Calculated properties

Within r2SCAN+rVV10, the (10-17) Zr2C surface (R-3m, #166) is found to have a workfunction of 3.44 eV.

Ni4Al2Ti9O25 (P21, #4) was studied in r2SCAN+U, where its bulk modulus B0 equals 187 GPa.

Within r2SCAN, the (001) La2CeYTi2O10 surface (Pm, #6) is found to have a surface formation energy of 0.46 J m-2.

Within r2SCAN+U, the (11-20) surface of Ca3MoO6 (R3) (against: GaAs) (remark: a learned potential puts a cut that couldn't be used 0.14 J/m² lower) is found to have an E_vac − E_VBM (semilocal DFT) of 6.53 eV and an electron affinity (semilocal DFT) of 3.41 eV.

Y2O2Se (P-3m1, #164) was studied in r2SCAN, where its bulk modulus B0 equals 118 GPa.

Within HSE06, Ca3V2H4Si2O8 (I41/acd, #142) is found to have a calculated minimum direct band gap of 3.47 eV.

Within HSE06, Si5Se2S8 (Ibam, #72) is found to have a calculated band gap Eg of 3.17 eV.

Within r2SCAN+U, CuMo4O12 (P-1, #2) is found to have a calculated band gap Eg of 0.00 eV.